First-principles data

Within r²SCAN+rVV10, ZrPoO (space group P4/nmm) is found to have a V/N of 21.1 Å³/atom.